Computed values

* Pb2CGe (R3m), (11-20) surface, 6.1 Å film: r²SCAN density of states within about 0.2 eV of the Fermi level 0.294 states/eV per atom
* hexagonal RuSb3Zr5 (P6_3/mcm), neutral vacancy on the Ru sublattice, 36-site supercell, all Δμ = 0 relative to the elemental phases: PET-MAD-S 1.6 (machine-learned potential) formation energy 0.39 eV
* rhombohedral Ge14SiSn (R3m), neutral vacancy on the Ge sublattice (site 9 of 14), 48 atoms per supercell: r²SCAN mean outward shift of the defect site's first shell of neighbours -0.324 Å, largest shift of a host atom 0.352 Å
* tetragonal GaInS2 (I4/mcm): SCAN+rVV10 (remark: doubtful: it includes the strain energy of another functional's geometry) formation energy -0.65 eV per atom